First-principles data

r2SCAN+rVV10 run on Nb5Se4(100)/ZnSe(110) interface (remark: this method failed a lab check: work of separation) finished: work of separation per unit area = 0.195 J/m^2
r2SCAN+rVV10 run on SrHg(100)/InPS4(100) interface (remark: this method failed a lab check: work of separation) finished: work of separation per unit area = 2.02 J/m^2
r2SCAN+rVV10 run on GaP(110)/GdTaO4(010) interface, lattice match 2 finished: work of separation per unit area = 0.561 J/m^2, shortest film–substrate distance = 2.05 Å, interface dipole = 0.827 eV
r2SCAN+rVV10 run on AgGaTe2(101)/HgCdO2(100) interface finished: work of separation per unit area = 0.609 J/m^2, shortest film–substrate distance = 1.87 Å, interface dipole = 0.510 eV
r2SCAN+rVV10 run on NiAl(111)/Sr2GeSe4(100) interface (remark: this method failed a lab check: work of separation) finished: work of separation per unit area = 0.889 J/m^2
r2SCAN+rVV10 run on Cu2SnTe3(010)/PtO2(010) interface (remark: this method failed a lab check: work of separation) finished: work of separation per unit area = 1.30 J/m^2
r2SCAN+rVV10 run on Dy2O3(110)/Ba2BiSbO6(10-14) interface finished: work of separation per unit area = 1.12 J/m^2, shortest film–substrate distance = 2.07 Å, interface dipole = -1.08 eV
r2SCAN+rVV10 run on CoAl(110)/YF3(010) interface (remark: this method failed a lab check: a work of adhesion's change between two substrates) finished: interface separation energy = 0.320 J/m^2, work of adhesion (capped at twice the metal surface energy) = 0.323 J/m^2, contact angle θ = 152 degrees
r2SCAN+rVV10 run on Zr2N2S(0001)/ZnO(0001)B interface, lattice match 3 finished: work of separation per unit area = 2.17 J/m^2, shortest film–substrate distance = 2.04 Å, interface dipole = -0.199 eV
r2SCAN+rVV10 run on Fd-3m YPt2(100) on C2/c Y2MoO6(010), fit 3 (remark: this method failed a lab check: work of separation) finished: work of separation per unit area = 1.99 J/m^2
r2SCAN+rVV10 run on YSe(100)/Ir(100) interface finished: work of separation per unit area = 3.25 J/m^2, shortest film–substrate distance = 2.68 Å, ΔΦ (film relative to the substrate) = -3.06 eV
r2SCAN+rVV10 run on HfS3(001)/Ca2Nb2O7(110) interface finished: work of separation per unit area = 0.293 J/m^2, shortest film–substrate distance = 2.86 Å, interface dipole = -0.217 eV
r2SCAN+rVV10 run on I-42d CuInSe2(110) on Aea2 Si2CN4(100) finished: work of separation per unit area = 0.790 J/m^2, shortest film–substrate distance = 1.90 Å, interface dipole = -0.713 eV
r2SCAN+rVV10 run on CeO2(111)/MgBr2(0001) interface finished: work of separation per unit area = 0.337 J/m^2, shortest film–substrate distance = 3.49 Å, interface dipole = 0.509 eV
r2SCAN+rVV10 run on Ba3P4(010)/SrBi2Ta2O9(100) interface finished: work of separation per unit area = 1.06 J/m^2, shortest film–substrate distance = 2.49 Å, interface dipole = -1.05 eV
r2SCAN+rVV10 run on CdTe(110)/InSb(110) interface finished: work of separation per unit area = 0.893 J/m^2, shortest film–substrate distance = 2.78 Å, interface dipole = 0.111 eV
r2SCAN+rVV10 run on Al(100)/Ba3In2O6(001) interface (remark: this method failed a lab check: work of separation) finished: work of separation per unit area = 1.58 J/m^2
r2SCAN+rVV10 run on Fd-3m La2Hf2O7(110) on F-43m CdSe(110) finished: work of separation per unit area = 0.472 J/m^2, shortest film–substrate distance = 2.15 Å, interface dipole = -0.807 eV
r2SCAN+rVV10 run on Bi2O3(11-1)/BP(110) interface finished: work of separation per unit area = 0.875 J/m^2, shortest film–substrate distance = 1.40 Å, interface dipole = -1.23 eV
r2SCAN+rVV10 run on Ga2AsP(100) [zincblende (110)]/YSF(10-10) interface finished: work of separation per unit area = 0.777 J/m^2, shortest film–substrate distance = 2.29 Å, interface dipole = -0.00654 eV
r2SCAN+rVV10 run on Ga2AsP(100) [zincblende (110)]/SrTiN2(001) interface, lattice match 2 finished: work of separation per unit area = 0.931 J/m^2, shortest film–substrate distance = 1.94 Å, interface dipole = 2.60 eV
r2SCAN+rVV10 run on cubic ZnS(100)/ZnO(11-20) interface finished: work of separation per unit area = 1.41 J/m^2, shortest film–substrate distance = 1.92 Å, interface dipole = -0.416 eV
r2SCAN+rVV10 run on RbSmO2(10-14)/Si(110) interface finished: work of separation per unit area = 1.19 J/m^2, shortest film–substrate distance = 1.65 Å, interface dipole = -3.34 eV
r2SCAN+rVV10 run on Pmc21 ScAlN2(110) [wurtzite (10-10)] on Fm-3m SrF2(110), fit 2 finished: work of separation per unit area = 1.17 J/m^2, shortest film–substrate distance = 1.87 Å, interface dipole = 1.64 eV